Computed values

With DFT-HSE06, we obtain for the Mn_Ga-V_Ga associate in gallium nitride GaN (charge -2, spin 3/2, about Cs symmetry, nucleus: Ga with 4 N at 1.94 to 1.96 Å, 3.18 Å from the atom with the most spin) (remark: may be spin-contaminated; the isotropic part lacks core polarization) a ⁶⁹Ga principal hyperfine coupling constant (smallest in magnitude) of 14.6 MHz, a middle principal value of A(⁶⁹Ga) by magnitude of 14.7 MHz and a ⁶⁹Ga principal hyperfine coupling constant (largest in magnitude) of 16.5 MHz.